Simulation summary

| compound | symmetry | case | functional | remark | result |
|---|---|---|---|---|---|
| AgTaO₃ | R-3c | - | GGA-PBEsol | - | mean electron mass 0.45 electron masses |
| HfNbO₄ | P2₁ | - | r2SCAN meta-GGA | doubtful: it includes the strain energy of another functional's geometry | energy of formation -3.2 eV per atom |
| BaCaZrNbO₆ | Amm2 | 2/2 superlattice | MACE-MPA-0 (machine-learned potential) | - | volume 14 Å³ per atom |
| InGaTe₂ | - | atomically thin sheet, 180°-twisted bilayer, Te-on-Ga stacking | PBE+D3(BJ) | - | lattice constant a 4.181 Å; mean distance to the nearest neighbour 2.691 Å; height between the outermost atoms 13.90 Å; spacing of the two layers' centres 8.582 Å |
| FePtPdNi | Pmmm | - | MACE-MPA-0 (machine-learned potential) | - | volume 14 Å³ per atom |
| HfFeNi | P-4m2 | 2/2 superlattice | DFT-LDA | - | density of states within about 0.4 eV of the Fermi level 1.005 states/eV per atom; spin polarisation near the Fermi level -23.61 %; largest spin moment on one atom 1.572 μB |
| Fe₂PdNi | P4/mmm | - | LAK | - | net moment 1.7 μB per atom |
| Sr₂TaSnO₆ | P4/mmm | - | MACE-MPA-0 (machine-learned potential) | - | energy of formation -2.7 eV per atom |